DFT (LDA) predicts that tetragonal PdNiRh<sub>8</sub>Ti<sub>6</sub> (space group I4/mmm) (remark: doubtful: it includes the strain energy of another functional's geometry) has a ΔH<sub>mix</sub> relative to Ti<sub>3</sub>Rh<sub>4</sub>Pd (P4/mmm) and Ti<sub>3</sub>Rh<sub>4</sub>Ni (P4/mmm) of -3.920 meV/atom.